The O atom (of those within 4 Å) whose 1s level changes most at interstitial H (charge -1) in amorphous mixed oxide of indium, gallium and zinc in the atomic proportions 1:1:2 was studied in LAK on r2SCAN geometries (remark: such values missed their lab check; a learned potential made the glass; some sites include a lasting rearrangement of the glass; most sites probably have a lower form), where its size of the quadrupole coupling C_Q of ¹⁷O (mean over the 3 sites where it's bonded to 1 In and 2 Ga) equals 4.60 MHz and its size of the quadrupole coupling C_Q of ¹⁷O (mean over the 5 sites where it's bonded to 1 In, 1 Ga and 1 Zn) equals 4.48 MHz.
Within DFT-r2SCAN, the O atom (of those within 4 Å) whose 1s level changes most at an O vacancy (charge +2) in amorphous InGaZnO4 (remark: such values missed their lab check; a learned potential made the glass; some sites include a lasting rearrangement of the glass) is found to have a size of the quadrupole coupling C_Q of ¹⁷O (mean over 71 sites) of 3.71 MHz, a size of the quadrupole coupling C_Q of ¹⁷O (lowest of 71 sites) of 0.98 MHz, a size of the quadrupole coupling C_Q of ¹⁷O (highest of 71 sites) of 6.93 MHz, a scatter (1σ) of the size of the quadrupole coupling C_Q of ¹⁷O (over 71 sites) of 1.45 MHz and a size of the quadrupole coupling C_Q of ¹⁷O (mean over the 5 sites where it's bonded to 2 In and 1 Ga) of 4.79 MHz.